amorphous 25.8Bi₂O₃-47.8TiO₂-26.4PbO (mol%) by r2SCAN+rVV10 (remark: a learned potential made the glass) => ρ 7.159 g cm⁻³, elastic modulus (E) 56.0 GPa, mean cation coordination number 5.28, mean bond distance 2.199 angstrom, formation energy per atom (E_form) -2.20 eV/atom
a-Hf₀.₈Al₀.₂O₀.₇₆N₀.₇₆ by DFT (r2SCAN) (remark: a learned potential made the glass) => static dielectric constant 21.6
amorphous 42.7SiO₂-35.4MgO-14.6Ta₂O₅-7.3Al₂O₃ (mol%) by DFT (r2SCAN) (remark: a learned potential made the glass) => formation energy per atom (ΔE_f) -2.954 eV/atom
amorphous 59.3HfO₂-34.9TiO₂-5.8Bi₂O₃ (mol%) by r2SCAN+rVV10 (remark: a learned potential made the glass) => ρ 7.712 g cm⁻³, elastic modulus (E) 131 GPa, mean cation coordination number 6.14, mean bond distance 2.083 angstrom, formation energy per atom (E_form) -3.37 eV/atom
a-Si₃₂Te₅₀S₁₈ by r2SCAN with HSE06's shift (remark: a learned potential made the glass; this method failed a lab check: Tauc gap, between like materials) => calculated E_g (Tauc) 1.24 eV
a-Ga₂₅Si₂₅S₅₀ by DFT (r2SCAN) (remark: a learned potential made the glass) => static dielectric constant 10.6
amorphous 41.3La₂O₃-24Al₂O₃-34.7SiO₂ (mol%) by a learned potential => ρ 4.730 g cm⁻³, total atom concentration 68.16 atoms/nm³, mean cation coordination number 5.624
amorphous Si50Al25Y25 oxide by r2SCAN with HSE06's shift (remark: a learned potential made the glass) => calculated E_g (Tauc) 6.41 eV, index of refraction at 633 nm 1.654
amorphous Ge44Te50Se6 by r2SCAN with HSE06's shift (remark: a learned potential made the glass; this method failed a lab check: Tauc gap, between like materials) => calculated E_g (Tauc) 0.385 eV
amorphous C55B25N15Si5 at 3.049 g/cm³ by r2SCAN with HSE06's shift (remark: a learned potential made the glass; this method failed a lab check: refractive index) => index of refraction at 633 nm 2.804
amorphous 93HfO₂-7Lu₂O₃ (mol%) by r2SCAN with HSE06's shift (remark: a learned potential made the glass) => calculated E_g (Tauc) 5.44 eV, index of refraction at 633 nm 2.083
a-Al₀.₅Si₀.₅O₁.₄₅₃N₀.₁₉₈ by DFT (r2SCAN) (remark: a learned potential made the glass) => static dielectric constant 6.69